- clean W(100), one impact of a neutral 25 eV He atom, incident along the normal, on a line that passes 0.70 Å from W at the top and 1.64 Å from W 1.5 Å below the top, slab at 0 K, at the moment of the greatest force on the projectile: r2SCAN molecular dynamics (remark: one trajectory, not a mean) force on the projectile 69.4 eV/Å, distance from the projectile to the nearest W atom 1.09 Å, depth of the projectile (below the host's highest atom, negative above it) -0.75 Å, kinetic energy of the projectile 9.89 eV
- gaseous Mo(C4H6)(CO)4⁺, doublet, cation of: (butadiene)tetracarbonylmolybdenum: ωB97X-D3(BJ) lowest Hirshfeld spin population on one carbonyl ligand 0.00, highest Hirshfeld spin population on one carbonyl ligand 0.11
- the aqueous equilibrium [MoO2(C4H4O6)(OH)(H2O)]⁻ ⇌ [MoO2(C4H3O6)(OH)(H2O)]²⁻ + H⁺, ligand, in any protonation state: L-tartrate: r2SCAN-D4/SMD//B3LYP-D4 with no outer waters and a literature proton hydration energy (remark: the same calculation in ωB97M-V/SMD missed its lab check; the method's mean absolute error on like measurements is 4.0 log units) pKa at 25 °C 2.9
- isolated Cu⁰–Y⁰ atom pair, most stable electronic state found, E = 0 for the dissociated atoms: scalar-relativistic LDA (remark: not checked against measurements) interaction energy (0.25 Å apart) 11414.5 eV, interaction energy (0.3 Å apart) 7372.8 eV, interaction energy (0.35 Å apart) 4919.1 eV, interaction energy (0.4 Å apart) 3430.9 eV, interaction energy (0.45 Å apart) 2446.1 eV, interaction energy (0.5 Å apart) 1783.0 eV
- gas-phase reaction BH2(SMe) → BH2 + SMe: ωB97M-V//PBE0-D3(BJ) (remark: not checked against measurements) bond dissociation enthalpy at 298 K 470.9 kJ/mol, Gibbs energy of reaction at 298 K and 1 bar 425 kJ/mol, Gibbs energy of reaction at 500 K and 1 bar 393 kJ/mol, Gibbs energy of reaction at 700 K and 1 bar 360 kJ/mol
- surface reaction Al(CH<sub>3</sub>CH(CH<sub>2</sub>)CH<sub>3</sub>)I2(ads) → AlI<sub>2</sub>(ads) + CH<sub>3</sub>CH(CH<sub>2</sub>)CH<sub>3</sub>(ads) on the Al termination of Al<sub>3</sub>Ta(110): r2SCAN+rVV10//rev-vdW-DF2 (remark: this method puts whole depositions too far uphill) reaction energy (each species adsorbed separately) 0.52 eV
- amorphous SiO2 with 4.1 OH per nm², etch step (*O)2SiF2 + HF(g) + H2O(g) → (*O)SiF3 + *OH + H2O(g) (HF breaking the Si-O back bond, with H2O as the proton's relay), at a site where one Si atom starts bonded to F at 1.58, F at 1.58, O at 1.59, O at 1.61 Å, 1.45 nm² cell: transition-state theory on HSE06-D3(BJ)//r2SCAN+rVV10 (remark: r2SCAN+rVV10 missed its lab check on barriers; one patch of a glass that a learned potential made; one site of one small amorphous model; the products lie above the transition state; the reference surface relaxed to a lower form; the surface is metastable, as it has a lower form) log10 of the rate constant of crossing the barrier in s⁻¹ (from the adsorbed state, 25 °C) -1.3, log10 of the rate constant of crossing the barrier in s⁻¹ (from the adsorbed state, 250 °C) 4.1, log10 of the rate constant of crossing the barrier in s⁻¹ (from the adsorbed state, 600 °C) 6.8
- SiF overlayer on Rh(111), surface cell area 1.01 nm²: rev-vdW-DF2 (remark: the surface itself rearranges; at best metastable in rev-vdW-DF2) mean formation energy per adsorbate (15.9 per nm², against HF(g), SiH4(g) and H2(g)) -1.81 eV
- gaseous SrBr2, name: strontium dibromide: ωB97M-V//ωB97X-D3(BJ) Br 4p share of the orbital emptied by vertical ionization 97 %, root-mean-square radius of the orbital emptied by vertical ionization 3.0 Å
- ScF<sub>3</sub>(100) surface at its five-coordinated site, reaction Sc* + pyridine(g) → Sc(py)* (py = pyridine) at a top Sc atom (originally bonded to 5 F), 1.62 nm² surface cell: rev-vdW-DF2//r2SCAN+rVV10 (remark: not checked against measurements) reaction energy of the ligand's uptake -1.65 eV
- an adlayer of atomic H on Si/Ti-terminated Ti5Si3(0001), 1.44 nm² cell: rev-vdW-DF2 (remark: lies above a mixture of thinner and denser layers in rev-vdW-DF2) work function (8.3 per nm²) 4.30 eV, mean Bader charge per adsorbate (8.3 per nm²) -0.62 e, work function (12.5 per nm²) 4.31 eV, mean Bader charge per adsorbate (12.5 per nm²) -0.61 e
- amorphous In-Zn-O with In:Zn = 1:5, In atom (neighbours O at 2.13, 2.13, 2.15, 2.17 and 2.18 Å; nearest metal Zn at 2.97 Å; 5.35 Å from the defect) at an O vacancy (charge +1; the missing O was bonded to 4 Zn; nearest metals Zn at 1.9 Å, Zn at 1.9 Å, Zn at 2.0 Å, Zn at 2.1 Å and Zn at 3.5 Å): LAK on r2SCAN geometries (remark: not checked against measurements; a learned potential made the glass; it may ionize in a larger cell; the isotropic part lacks core polarization; this form is never the stable one in HSE06) isotropic ¹¹⁵In hyperfine coupling 39.2 MHz, principal ¹¹⁵In hyperfine value (smallest in size) 38.4 MHz, principal ¹¹⁵In hyperfine value (middle in size) 38.5 MHz, principal ¹¹⁵In hyperfine value (largest in size) 40.9 MHz
- OH-terminated amorphous Al<sub>2</sub>O<sub>3</sub> (7.2 OH nm⁻²), reaction [C4H7O2]* + MoCl5 → Cl* + [C4H7O2]MoCl4* at a full inhibitor layer of butanoic acid (bound by nPrCOOH + OH* → C4H7O2* + H2O; 4.5 per nm²), less one molecule per cell,, surface cell area 1.11 nm², p = 10 Pa: transition-state theory on rev-vdW-DF2//r2SCAN+rVV10 (remark: not checked against measurements; an unconfirmed saddle; one patch of a glass that a learned potential made; the product can fall back, so it assumes a further step that takes 1 s; the reference layer relaxed to a lower form; the slab has a lower form; with estimated vibrations) log10 of the net rate per site in s⁻¹, ignoring competing reactions (250 °C) -17.5, log10 of the net rate per site in s⁻¹, ignoring competing reactions (400 °C) -16.6, log10 of the net rate per site in s⁻¹, ignoring competing reactions (550 °C) -16.1
- Si(100)(2×1)-F, one F atop each dimer atom, etch step (*Si)2(*SiF)Si• + SF6(g) → (*Si)2(*SiF)SiF + SF5(g) (the dangling bond taking F from SF6), 1.18 nm² surface cell: rev-vdW-DF2//r2SCAN+rVV10 (remark: not checked against measurements) adsorption energy before reaction (negative if bound) -0.22 eV, reaction energy (from the separated reactants to the separated products) -1.52 eV
- isolated Sn⁰–Ba⁰ atom pair, lowest-energy spin-unrestricted solution found: scalar-relativistic PBE0 (remark: unlike r2SCAN's) net number of unpaired spins (0.6 Å apart) 4
- isolated Rb⁰–Te⁰ atom pair, most stable electronic state found, E = 0 for the dissociated atoms: scalar-relativistic PBE0 (remark: not checked against measurements) interaction energy (1.3 Å apart) 79.77 eV, interaction energy (1.4 Å apart) 55.37 eV, interaction energy (1.5 Å apart) 38.47 eV, interaction energy (1.6 Å apart) 26.83 eV, interaction energy (1.8 Å apart) 13.12 eV, interaction energy (2 Å apart) 5.959 eV